Calculated properties

AlLa$_2$Ge$_2$ [C2/m, No. 12] by r²SCAN -> minimum Al–Ge interatomic distance 2.46 Å, distance between nearest germanium atoms 2.49 Å, minimum La–Ge interatomic distance 3.14 Å
Al$_5$InCa$_5$ [P$\bar{6}$m2, No. 187] by r²SCAN -> distance between nearest aluminum atoms 2.69 Å, minimum Ca–Al interatomic distance 3.05 Å, minimum Ca–In interatomic distance 3.23 Å